{"formula": "diamond cubic Si", "sg": "Fd-3m", "case": "Ni on Si's site, charge -1, spin 1/2, about Cs symmetry, nucleus: Si with 1 Ni at 2.27 Å and 3 Si at 2.35 to 2.39 Å, 2.27 Å from the atom with the most spin, mean of 2 alike", "xc": "DD-PBE0 on HSE06 geometries", "remark": "not the lowest state that a search found; the ground state is unsure", "net spin on the atom (in its Voronoi cell) [electrons]": 0.117}